Computed values

HSEsol gives LaSiGeNbO<sub>8</sub> in I-4m2 (remark: doubtful: it includes the strain energy of another functional's geometry) an E<sub>mix</sub> (ref. LaSi<sub>2</sub>NbO<sub>8</sub> and LaGe<sub>2</sub>NbO<sub>8</sub>, both I-4m2) of -11.30 meV atom⁻¹.